First-principles data

Task: estimate the r2SCAN+rVV10 result for an O vacancy near the interface of amorphous HfO2 on monolayer MoS2 (distance to interface 1 = 5.2 Å, in a-HfO2, Hf coordination number 4) (remark: one site in one model; one charge is only metastable; the same calculation in HSE06 missed its lab check).
Answer: Fermi level at the +1/0 charge-state crossover, relative to the monolayer MoS2 VBM 2.24 eV